ordered Hf0.2Zr0.8Se2 (R-3m); GGA-PBE (remark: doubtful); electronic DOS in a window of about ±0.4 eV centered on the Fermi energy 0.352 states/eV per atom
SbNbTe4 (P-6m2), +2.4% uniaxial strain along [1-100]; DFT-LDA; electronic DOS in a window of about ±0.2 eV centered on the Fermi energy 0.853 states/eV per atom; E(ε) − E(0) 1.400 meV/atom; uniaxial tensile stress (negative in compression) 0.815 GPa
Sm2Fe8Co13B6 (Fm-3m); GGA-PBE; volume 11 Å³ per atom
GeF2 (Fm-3m); PET-OMat-S (machine-learned potential) (remark: doubtful: it includes the strain energy of another functional's geometry); relative energy vs. the P212121 polymorph 160.5 meV/atom